Computed values

| Formula | Space group | Case | Functional | Remark | Result |
|---|---|---|---|---|---|
| H-covered Si(001)-2×1 | - | reaction Ge2H6(g) + H* → GeH3* + GeH4(g) (exchange with a surface group; the molecule's Ge atom gives one of its own H atoms to the leaving group, and takes the surface's) at a surface Ge atom next to Si, 2.36 nm² cell | transition-state theory on ωB97M-V//r2SCAN+rVV10 with a CCSD(T) cluster correction | not checked against measurements | log10 of the reaction rate per free site in s⁻¹ from the gas at 1 Torr and 400 °C -7.1; log10 of the reaction rate per free site in s⁻¹ from the gas at 1 Torr and 600 °C -4.7; log10 of the reaction rate per free site in s⁻¹ from the gas at 1 Torr and 800 °C -3.1; log10 of the reaction rate per free site in s⁻¹ from the gas at 1 Torr and 1000 °C -2.0; log10 k (s⁻¹) for barrier crossing from the adsorbed state, 400 °C 0.5; log10 k (s⁻¹) for barrier crossing from the adsorbed state, 600 °C 3.6 |
| amorphous InGaZnO4 of low density (5.53 g/cm³) | - | O atom (bonded to 2 In and 1 Zn; 3.53 Å from the defect) at an O vacancy (charge +2; the missing O was bonded to 2 In and 2 Ga; nearest metals In at 2.3 Å, Ga at 2.5 Å, In at 2.6 Å, Ga at 3.0 Å and Ga at 3.3 Å) | r2SCAN | such values missed their lab check; a learned potential made the glass | C_Q (e²qQ/h) of ¹⁷O 5.44 MHz; electric field gradient asymmetry parameter 0.26 |
| Sb-for-S substitution in a freestanding 1T-phase SnS2 monolayer | - | - | HSE06 | the same atoms are lower as another defect; such values missed their lab check | trap level Et − Ev (+/2+) 0.42 eV; trap depth Ec − Et (+/2+) 2.10 eV; vacuum-referenced (+2/+1) charge transition level -7.02 eV; trap level Et − Ev (0/+) 1.34 eV; trap depth Ec − Et (0/+) 1.18 eV; vacuum-referenced (+1/0) charge transition level -6.10 eV |
| surface reaction MoO(CH2CHCH2)_ads → MoO_ads + CH2CHCH2_ads over Mo(110) | - | - | harmonic transition-state theory on optB88-vdW//rev-vdW-DF2 | the same calculation in rev-vdW-DF2 missed its lab check on barriers; no saddle, as the path falls straight to the products | log10 of the forward rate constant in s⁻¹ at 200 °C -0.2; log10 of the forward rate constant in s⁻¹ at 300 °C 2.0; log10 of the forward rate constant in s⁻¹ at 400 °C 3.5; log10 of the site-normalized backward rate constant in s⁻¹ at unit coverages, 300 °C 5.6 |
| a-SiO2 with a surface OH coverage of 4.1 per nm² | - | reaction [C4H10O3P]* + Ru(dmbd)(CO)3 → [C4H10O3P]Ru(dmbd)(CO)2* + CO (Ru(dmbd)(CO)3 = tricarbonyl(2,3-dimethylbutadiene)ruthenium) at a full inhibitor layer of butylphosphonic acid (bound by BuPO3H2 + OH* → PC4H10O3* + H2O; 3.4 per nm²), 1.45 nm² surface unit cell | r2SCAN+rVV10 | not checked against measurements; an unconfirmed saddle; one patch of a glass that a learned potential made; the slab has a lower form | ETS relative to the separated reactants 0.82 eV; activation barrier from the adsorbed state 1.56 eV |
| the aqueous reaction Si(CH3)3(OSi(OH)3) + NH3 → Si(CH3)3(NH2) + Si(OH)4 | - | undissociated molecules at 1 mol/L in pure water, no explicit solvent | ωB97M-V/C-PCM//B3LYP-D4 | checked against only a few measurements | Gibbs free energy of reaction at 25 °C 61.6 kJ mol⁻¹ |
| diamond cubic Si | Fd-3m | interstitial Mg, net spin 1 μB at charge +1 and 0 μB at charge 0 | HSE06 | depends on the cell's size; such barriers missed their lab check, and real ones can be far lower | classical electron trapping barrier from configuration-coordinate potential energy curves, defect charge +1 before capture 0.11 eV |
| interstitial C near the interface of SiO2 on the polar faces of 4H-SiC | - | 3.3 Å into the amorphous SiO2 from interface 1, the Si face, (0001), of 4H-SiC against SiO2, bonded to 1 O + 1 Si at charge +2, bonded to 1 O + 2 Si at charge -2 | HSE06 | one site in one model | total spin magnetisation in charge state +1 1 μ_B; C–O bond length, the shortest bond of the C atom, in charge state +1 1.198 Å; net atomic charge on the C atom from IAO population analysis, charge state +1 0.17 e; highest Hirshfeld atomic spin density, on C, q = +1 0.61 μ_B |